* orthorhombic Al2InSb3 (100) surface [Imm2], 6.7 Å film: r²SCAN ionization potential 5.0 eV
* θ-Al2O3 (001) surface [C2/m], 11.0 Å film: HSE06@PBE ionization potential 7.9 eV
* rhombohedral ordered PbSe0.2Te0.8 (11-20) surface [R-3m], 4.5 Å film: r2SCAN+rVV10 ionization potential 4.9 eV
* rock salt ZnO (110) surface [Fm-3m], 6.1 Å film: BLYP+D3 ionization potential 4.8 eV [experimental value: ZnO (P63mc): ionisation energy = 8 eV (approximate)]
* AlN, (001)-oriented slab, about 8 Å thick: HSE06@PBE ionization potential 5.6 eV
* Mo2S3Se [P21/m], sheet, 2 layers: HSE06@PBE ionization potential 5.2 eV
* rhombohedral Al4GaAs4Sb (11-20) surface [R3m], 6.2 Å film: optB88-vdW ionization potential 5.2 eV
* trigonal HfSSe [P3m1], two-dimensional (2D) nanosheet, 2 layers: HSE06 (remark: doubtful) ionization potential 6.2 eV